{"formula": "Ta₄H₃", "sg": "I-43d", "case": "face: (1 1 0), rich: H", "xc": "r²SCAN", "(110) surface energy γ for the lowest-energy termination at the hydrogen-rich limit [J m-2]": 1.38, "work function Φ of the lowest-energy (110) surface termination at the H-rich limit [eV]": 4.07}